Simulation summary

## SrHfO3 [Cmcm]
r²SCAN results
formation enthalpy: -3.55 eV/atom
measured: SrHfO3 (monoclinic): formation enthalpy = -1827 kJ/mol

## In₂N₇Sc₄Y [R3m]
r²SCAN+D3(BJ)-ATM results
volume: 12.1 Å^3/atom